| crystal | symmetry | theory | result |
|---|---|---|---|
| Ba2Pt6GaP | R-3m | r2SCAN | unscreened plasma energy of free electrons 2.15 eV; least unscreened plasma energy over polarisations 1.18 eV; lowest plasmon 11.36 eV; sunlight absorbed by an opaque piece 48 %; daylight through a 10 nm film 25 %; width of hyperbolic range 0.00 eV |
| BaIr2Al5 | Immm | r2SCAN | unscreened plasma energy of free electrons 4.24 eV; least unscreened plasma energy over polarisations 2.99 eV; lowest plasmon 13.15 eV; plasmonic quality −ε1/ε2 at 633 nm 0.31; sunlight absorbed by an opaque piece 46 %; daylight through a 10 nm film 44 % |
| Y2RuPt3Al4 | P-4m2 | r2SCAN | unscreened plasma energy of free electrons 4.22 eV; least unscreened plasma energy over polarisations 3.47 eV; lowest plasmon 16.91 eV; plasmonic quality −ε1/ε2 at 633 nm 0.18; sunlight absorbed by an opaque piece 40 %; daylight through a 10 nm film 27 % |
| Y2ZnGa | Fm-3m | r2SCAN | unscreened plasma energy of free electrons 3.76 eV; lowest plasmon 13.37 eV; interband onset 0.41 eV; sunlight absorbed by an opaque piece 45 %; daylight through a 10 nm film 19 %; mean interband ε2 from 800 to 2500 nm 20 |